Simulation summary

According to HSE06 hybrid DFT, a C vacancy paired with a Si vacancy in beta-SiC (3C polytype, charge +1, spin 3/2, about C3v symmetry, nucleus: C with 3 Si at 1.84 to 1.85 Å, with the most spin, mean of 3 alike) (remark: a state with opposed spins is lower; not HSE06's ground state) has an A(¹³C) principal value (smallest in magnitude) of 14.2 MHz, a ¹³C hyperfine principal value A2 (intermediate in magnitude) of 14.5 MHz, a largest-magnitude principal value of the ¹³C hyperfine tensor of 78.5 MHz and a core-polarization correction to the ¹³C Fermi-contact hyperfine coupling of -24.3 MHz.

At the HSE06 hybrid DFT level, a Cu substitutional in C in Fd-3m (charge +1, spin 1, about C3v symmetry, nucleus: C with 4 C at 1.52 to 1.55 Å, 3.92 Å from the atom with the most spin, mean of 6 alike) shows an A(¹³C) principal value (smallest in magnitude) of 10.4 MHz, a ¹³C hyperfine principal value A2 (intermediate in magnitude) of 10.5 MHz, a largest-magnitude principal value of the ¹³C hyperfine tensor of 17.9 MHz and a core-polarization correction to the ¹³C Fermi-contact hyperfine coupling of -2.33 MHz.